First-principles data

We ran r²SCAN+D3(BJ) on a neutral Se vacancy (site 3 of 4) in W3VS4Se4 (space group P3m1) (36-atom cell, from the pure elements) and found that its E_f is 2.92 eV.
We ran HSE06 on the point defect Zr_Y in monoclinic Al₃Y₂Si₂ (space group C2/m) (1 in 8) and found that its substitution energy is 0.22 eV.
We ran LDA on the (110) surface of Co3CuAl4 (space group P4/mmm) (6.0 Å film) and found that its E_vac − EF is 4.93 eV.
We ran PET-OMat-S (machine-learned potential) on orthorhombic CoFe₂Mn₂ (space group Fmmm) and found that its bulk modulus is 151 GPa.
We ran r²SCAN on monoclinic Nb₃AsS₆ (space group P2₁/m) and found that its V/N is 18.6 Å³/atom.
When a neutral Ba vacancy in BaGa2Se2Te2 (space group Cccm) (42-atom cell, from the pure elements) is calculated with r²SCAN+SOC (remark: doubtful: it includes the strain energy of another functional's geometry), the E_f is 6.74 eV.
When an orthorhombic PbCaO₃(001) slab (5.7 Å film) is calculated with HSE06, the mean nearest-neighbour distance is 2.120 Å, the film thickness measured between the outermost atomic centers is 4.559 Å and the minimum interatomic distance is 2.021 Å.
We ran PET-MAD-S 1.6 (machine-learned potential) on RhPt5 (space group P4/mmm) and found that its lowest zone-centre optic mode frequency (negative when imaginary) is 41.60 cm⁻¹.
We ran GGA-PBEsol on the point defect Sb_S in tetragonal ZnHg₂CdS₄ (space group I4̄2m) (1 in 16) (remark: doubtful) and found that its net μ_spin per cell is 0.276 μ_B and its maximum local spin moment is 0.063 μ_B.
When a tetragonal Pd₂Mg₄Ca(001) slab (space group P4₂/mnm) (4.4 Å film) is calculated with HSE06, the theoretical bandgap is 0.00 eV.
When monoclinic Ni₂Ge₃O₈ (space group C2/m) is calculated with MACE-MPA-0 (machine-learned potential), the G_VRH is 62.11 GPa, the Young's modulus (Voigt–Reuss–Hill average) is 161.9 GPa, the Hill-averaged Poisson ratio is 0.303, the longitudinal sound velocity vl (polycrystalline) is 6.296 km/s, the isotropic aggregate VS is 3.345 km/s and the Debye temperature from elastic wave velocities is 505.6 K.
When the point defect Oᵢ⁰ in monoclinic Zn₄Pt₂La₃ (space group C2/m) (27-atom cell, from the pure elements) is calculated with HSE06 (remark: doubtful: it includes the strain energy of another functional's geometry), the E_f is -4.01 eV.
When an orthorhombic IrB₂(001) slab (space group Pmmn) (8.0 Å film) is calculated with HSE12s (remark: doubtful: it includes the strain energy of another functional's geometry), the specific surface energy is 2.64 J m⁻².
We ran HSE06 on a tetragonal Zn₂CdSTe₂(100) slab (space group I4̄m2) (4.2 Å film) and found that its mean nearest-neighbour distance is 2.462 Å, its film thickness measured between the outermost atomic centers is 3.878 Å and its minimum interatomic distance is 2.246 Å.
We ran TASK on a 2D slab of beta-TcCl₃ (2 layers) and found that its near-Fermi-level density of states (DOS, window half-width ≈ 0.2 eV) is 0.816 states/eV per atom.
We ran optB88-vdW on the point defect Li_Zn in monoclinic Sn₂Zn₂P₃Sb (space group C2) (25% Li) and found that its theoretical maximum bandgap in the neighbourhood of the Fermi energy is 0.409 eV and its theoretical energy of the lowest unoccupied state relative to the highest occupied state is 0.000 eV.
We ran WC on an orthorhombic MoTi(010) slab (space group Pmmn) (11.0 Å film) and found that its theoretical bandgap is 0.00 eV.
When the point defect V_Si⁰ in rhombohedral CoRuTa₂Si₂ (space group R3̄m) (24-atom cell) is calculated with r²SCAN+SOC, the near-Fermi-level density of states (DOS, window half-width ≈ 0.4 eV) is 0.585 states/eV per atom.
When the point defect Au_Rh (site 1 of 3) in tetragonal Rh₄La₂Ge₃Si (space group P4̄m2) (1 in 16) is calculated with HSE06, the substitution energy is 1.53 eV.
We ran HISS on a cubic Zn₂AgPd(110) slab (space group Fm3̄m) (8.7 Å film) (remark: doubtful) and found that its near-Fermi-level density of states (DOS, window half-width ≈ 0.2 eV) is 0.280 states/eV per atom.
We ran GGA-PBEsol on TiIrGe (space group P63/mmc) and found that its near-Fermi-level density of states (DOS, window half-width ≈ 0.4 eV) is 0.617 states/eV per atom.
We ran HSE06+D3 on triclinic Li₄H₁₆AsP₃C₄O₁₂ (space group P1) and found that its average distance from As to its 4 nearest neighbors is 1.745 Å.
We ran GGA-PBEsol on the point defect Si_S⁰ (site 1 of 3) in monoclinic Eu₂SiS₄ (space group P2₁/m) (28-atom cell) and found that its net μ_spin per cell is 54 μ_B and its maximum local spin moment is 6.752 μ_B.
We ran r²SCAN on Ag substituting for Ru in Ru3Pt (space group P63/mmc) (1 in 18) and found that its substitution energy is 1.30 eV.